Calculated properties

Task: estimate the TM result for a neutral gallium monovacancy (14-fold site) in RuRh2Ga3 [P4/mmm] (periodic cell with 24 atoms).
Answer: mean density of states in a window of roughly ±0.4 eV centred on EF 0.508 states/eV per atom

Task: estimate the DFT (LDA) result for a neutral gold monovacancy (next to 2 Sb and 4 Sn) in Au3SnSb2 [I4/mmm] (periodic cell with 30 atoms).
Answer: mean density of states in a window of roughly ±0.4 eV centred on EF 0.485 states/eV per atom